Simulation summary

Crystal  Space group  Functional  Result
triclinic C$_{16}$H$_{15}$NO$_3$S  P$\bar{1}$  r2SCAN+rVV10  field gradient Vzz (N) -8.54 ×10²¹ V/m²; field gradient's asymmetry (N) 0.21; quadrupole coupling size (N) 4.22 MHz; highest NQR line (N) 3.38 MHz; field gradient Vzz (S) 6.10 ×10²¹ V/m²; field gradient's asymmetry (S) 0.22
monoclinic hafnium pyroarsenate  C2/c  r2SCAN  field gradient Vzz (Hf) 7.61 ×10²¹ V/m²; field gradient's asymmetry (Hf) 0.61; quadrupole coupling size (Hf) 620 MHz; highest NQR line (Hf) 128 MHz; field gradient Vzz (As) 10.1 ×10²¹ V/m²; field gradient's asymmetry (As) 0.15
trigonal K$_3$YU$_2$O$_9$  P$\bar{3}$m1  r2SCAN  field gradient Vzz (Y) -0.53 ×10²¹ V/m²; field gradient's asymmetry (Y) 0.00; field gradient Vzz (U) 5.53 ×10²¹ V/m²; field gradient's asymmetry (U) 0.00
CeMnH5  Cmcm  r2SCAN  field gradient Vzz (Mn) 11.1 ×10²¹ V/m²; field gradient's asymmetry (Mn) 0.23; quadrupole coupling size (Mn) 88.3 MHz; highest NQR line (Mn) 26.2 MHz
rhombohedral ThPuBr$_6$  R$\bar{3}$  r2SCAN+U  field gradient Vzz (Th) -1.05 ×10²¹ V/m²; field gradient's asymmetry (Th) 0.00; quadrupole coupling size (Th) 79.1 MHz; highest NQR line (Th) 23.7 MHz; field gradient Vzz (Br) 11.0 ×10²¹ V/m²; field gradient's asymmetry (Br) 0.38
UCo3B2  P6/mmm  r2SCAN  field gradient Vzz (Co) -2.56 ×10²¹ V/m²; field gradient's asymmetry (Co) 0.87; quadrupole coupling size (Co) 26.0 MHz; highest NQR line (Co) 5.12 MHz; field gradient Vzz (B) -0.42 ×10²¹ V/m²; field gradient's asymmetry (B) 0.00
tetragonal La$_2$Pd$_4$Sn$_3$Bi  P$\bar{4}$m2  r2SCAN  field gradient Vzz (La) 3.52 ×10²¹ V/m²; field gradient's asymmetry (La) 0.81; quadrupole coupling size (La) 17.5 MHz; highest NQR line (La) 3.49 MHz; field gradient Vzz (Bi) -40.6 ×10²¹ V/m²; field gradient's asymmetry (Bi) 0.00
Ca2ScHfBi4  P2/m  r2SCAN+rVV10  field gradient Vzz (Sc) -0.69 ×10²¹ V/m²; field gradient's asymmetry (Sc) 0.55; quadrupole coupling size (Sc) 3.67 MHz; highest NQR line (Sc) 0.761 MHz; field gradient Vzz (Hf) -3.78 ×10²¹ V/m²; field gradient's asymmetry (Hf) 0.85